DFT results

1. Pr12Ni6Tl [Im-3]: DFT-r2SCAN (remark: 4f moments left out) net magnetization 0.00 μB per atom
2. FeAl (iron monoaluminide) [P4/mmm]: DFT-r2SCAN net magnetization 0.00 μB per atom
3. Tl2ZrSe3 [P2_1/m]: HSEsol net magnetization 0.00 μB per atom
4. MgBe2P2 [P-3m1]: DFT-r2SCAN net magnetization 0.00 μB per atom
5. In2AlAs3 [I-4m2]: DFT-r2SCAN net magnetization 0.00 μB per atom
6. Ti2V2C3 [R-3m]: DFT-r2SCAN net magnetization 0.00 μB per atom
7. PrTiN2 [R-3m]: DFT-r2SCAN (remark: 4f moments left out) net magnetization 0.00 μB per atom
8. ScSn [Fm-3m]: DFT-r2SCAN net magnetization 0.00 μB per atom
9. NaV3O7 [C2]: DFT-r2SCAN (remark: the magnetic order is undecided) net magnetization 0.18 μB per atom
10. SmTl [P4/mmm]: r²SCAN+rVV10 (remark: 4f moments left out; the magnetic order is undecided) net magnetization 0.00 μB per atom
11. Ba5V5O14 [P-3m1]: DFT-r2SCAN net magnetization 0.04 μB per atom
12. LiBe4Al [F-43m]: DFT-r2SCAN net magnetization 0.00 μB per atom